At the r2SCAN, against HSE06's band edges level, the Cu_{Zn} defect in GaZnAsS (space group R3m, rhombohedral) shows an EA − EV of 0.35 eV and a deepest defect energy level (above the VBM or below the CBM, whichever is closer) of 0.35 eV.

According to r2SCAN meta-GGA, the (10-13) surface of Ni2Si3 (space group P63/mmc) (remark: on (10−13), with the saddle 0.32 eV below the gas) has a r²SCAN barrier height Eb for dissociative chemisorption of gaseous H2O of 0.00 eV.

At the r2SCAN+rVV10 level, BiPbLi6 (space group P4/mmm, tetragonal) shows a K0 of 29 GPa.

According to r2SCAN meta-GGA, the (112) surface of LaNiCuSi2 (space group I-4m2) (no spin) has a surface energy of 1.37 J/m^2.